Computed values

compound  space group  case  method  computed band gap [eV]
Au$_{2}$C  P6$_{3}$/mmc  with the lattice vectors of Au$_{2}$B  HSE06  0.0